Simulation summary

BEEF-vdW predicts that ZrRhAg2 intermetallic (space group I4/mmm) has a formation energy per atom of -0.30 eV/atom.
HSE06 gives Zr2CrFe3 intermetallic (space group R-3m) (remark: not the ground state; doubtful) a formation energy per atom of 0.03 eV/atom.